HSE06 on r2SCAN+rVV10 geometries gives sphalerite-type GaN with Sr and Ge occupying 25% and 25% of the cation sublattice, respectively (zero pressure, one Ga24Sr12Ge12N48 SQS) (remark: not checked against measurements) a highest filled level relative to the wurtzite phase's (aligned at the anions) of 0.09 eV and a lowest empty level relative to the wurtzite phase's (aligned at the anions) of -0.10 eV.

HSE06 on r2SCAN+rVV10 geometries gives Be/Zr co-substituted GaN in the layered hexagonal phase, kept flat, with cation-site fractions of 4.17% and 4.17%, respectively (zero pressure, one Ga44Be2Zr2N48 SQS) (remark: not checked against measurements) a highest filled level relative to the wurtzite phase's (aligned at the anions) of 0.55 eV and a lowest empty level relative to the wurtzite phase's (aligned at the anions) of -0.05 eV.

HSE06 on r2SCAN+rVV10 geometries predicts that B3-type GaN with Cr at 8.33% cation-site occupancy (zero pressure, one Ga44Cr4N48 SQS) (remark: not checked against measurements) has a highest filled level relative to the wurtzite phase's (aligned at the anions) of 0.35 eV and a lowest empty level relative to the wurtzite phase's (aligned at the anions) of -0.14 eV.